Computed values

PtZrS<sub>2</sub>Se<sub>2</sub>, ultrathin sheet, uniaxial strain ε<sub>yy</sub> = +1.5%, y in-plane and ⊥ shortest lattice vector by revPBE -> hole mass (harmonic mean over directions) 0.364 m_e
TiZrHf<sub>2</sub>O<sub>8</sub> (space group I-42m, #121), -0.8% uniaxial strain parallel to [100] by DFT-PBE -> hole mass (harmonic mean over directions) 1.691 m_e, energy relative to the unstrained cell 0.460 meV/atom, uniaxial stress, positive in tension -1.627 GPa
In<sub>6</sub>TeSe<sub>2</sub>S<sub>3</sub> (space group Cm, #8), -3.6% [100] uniaxial strain, lateral dimensions fixed by r2SCAN+D3(BJ) -> hole mass (harmonic mean over directions) 0.269 m_e
Ge3Si3N8 (space group P-6), +1% biaxial strain in the (0001) plane by DFT-PBE (remark: doubtful) -> hole mass (harmonic mean over directions) 2.854 m_e
ScGe<sub>2</sub>SbTe<sub>5</sub> (space group P3m1, #156) by rev-vdW-DF2 -> hole mass (harmonic mean over directions) 0.129 m_e
Hf<sub>2</sub>ZrPb<sub>3</sub>O<sub>9</sub> (space group Pmm2, #25) by WC (remark: doubtful) -> hole mass (harmonic mean over directions) 0.544 m_e
CaPbZr2O6 (space group P4mm) by DFT-PBEsol (remark: doubtful) -> hole mass (harmonic mean over directions) 1.043 m_e
MoWS<sub>3</sub>Se (space group P3m1, #156), ε<sub>biax</sub> = +1% in the (0001) plane by GFN1-xTB (tight binding) -> hole mass (harmonic mean over directions) 0.674 m_e, energy relative to the unstrained cell 2.222 meV/atom, mean in-plane stress, positive in tension 1.973 GPa